HSE06 on r2SCAN+rVV10 geometries run on wurtzite GaN with Gd on 8.33% of the cation sites, (0001) film at +3% biaxial strain, one quasi-random Ga44Gd4N48 cell, uniform polarization reversal through the layered hexagonal structure (remark: not checked against measurements) finished: switching barrier = 389.9 meV per formula unit
DFT (LDA) run on vacancy-compensated Ca-doped Pca2₁ Hf0.5Zr0.5O2, Ca on 3.12% of cation sites and vacancies on 1.56% of O sites, Zr16Hf15CaO63 SQS (one configuration), (001) film strained biaxially by -1%, collective polarization reversal, o-t-o path (remark: not checked against measurements) finished: switching barrier = 43.4 meV per formula unit, energy of the reversed state relative to the start, with the dopants left in place = 18.0 meV per formula unit, spontaneous polarization (half the charge switched along c) = 53.6 μC/cm²
r2SCAN+rVV10 run on wurtzite Al0.67Sc0.33N doped with 8.33% Ga on the cation sites, (0001) film biaxially strained by -3%, one Al28Sc16Ga4N48 SQS, P reversal in 48 f.u., lowest path found, path unconstrained (remark: not checked against measurements) finished: switching barrier = 71.9 meV per formula unit
DFT (LDA) run on wurtzite ZnO doped with 41.7% Mg on the cation sites, zero stress, one Zn28Mg20O48 SQS supercell, best unconstrained minimum-energy path found for switching 48 f.u. (remark: not checked against measurements; its saddle is one of uniform reversal) finished: switching barrier = 42.6 meV per formula unit